Computed values

formula & space group & system & method & vacuum work function [eV] \\
\hline
FeSc$_2$Mg & P4/mmm & (110) facet, 11.0-Å-thick slab & DFT (PBEsol) & 3.73 \\